Simulation summary

transition-state theory on ωB97M-V//r2SCAN+rVV10 run on methylated a-SiO2 slab modeling SiOCH, bearing 2.8 Si-CH3 groups and 1.4 OH groups per nm², bis(1-dimethylamino-2-propoxo)copper adsorbed on a full inhibitor layer of (dimethylamino)trimethylsilane (bound by SiMe3(NMe2) + H* → SiC3H9* + C2H7N; 0.7 per nm²), 1.45 nm² periodic slab, gas held at 10 Pa (remark: not checked against measurements; one patch of a glass that a learned potential made; the slab may have a lower form; with estimated vibrations) finished: log10 θ_mol,eq (fractional, non-reactive) at 250 °C = -6.4
transition-state theory on optB88-vdW//r2SCAN+rVV10 run on pristine Ru(0001), reaction Ru(EtCp)2 → C14H17Ru* + H* (by C-H scission; Ru(EtCp)2 = bis(ethylcyclopentadienyl)ruthenium) at a full inhibitor layer of benzenethiol (bound by PhSH → C6H5S* + ½ H2; 1.9 per nm²), less one molecule per cell,, 1.57 nm² periodic slab, gas held at 10 Pa (remark: not checked against measurements; an unconfirmed saddle; the inhibitors move aside, over an unknown barrier; with estimated vibrations) finished: Arrhenius E_a of the reaction from the adsorbed state at 250 °C = 0.72 eV, log10 of the rate constant from the adsorbed state in s⁻¹ at 250 °C = 6.2, log10(k_−1/s⁻¹) for the reverse step at 250 °C = 7.0, log10 of the fraction of impinging molecules that react at 250 °C = 0.0